Simulation summary

Task: estimate the SCAN result for HfWO<sub>4</sub> (hafnium tungsten oxide) [P4/mmm] (ε_[001] = -1.5%, uniaxial).
Answer: density of states N(E) averaged over approximately E<sub>F</sub> ± 0.2 eV 0.545 states/eV per atom

Q: What does PBE give for Pt (platinum)?
A: The density of states N(E) averaged over approximately E<sub>F</sub> ± 0.2 eV is 1.902 states/eV per atom, the average electron speed at the Fermi level is 4.073 10⁵ m/s, the Voigt–Reuss–Hill shear modulus is 54.63 GPa, the aggregate Young's modulus Y (VRH) is 152.8 GPa, the second-order elastic constant C<sub>11</sub> is 307.9 GPa and the second-order elastic constant C<sub>12</sub> is 221.0 GPa.
As measured, it has a shear modulus of 61 GPa (fcc, commercial purity), a Young's modulus of 173 GPa (293 K, 99.9% Pt), a C11 of 346.7 GPa (cubic, single crystal) and a C12 of 250.7 GPa (fcc, 298 K).